Calculations on Hf₃CP₂ (Immm) with RPA@r2SCAN yield a formation energy of -1.1 eV/atom. With PET-MAD-S 1.6 (machine-learned potential), we obtain for SrTiPt₂Al (I-4m2) (remark: without LO-TO splitting) a highest optical phonon frequency at Γ of 304 cm^-1.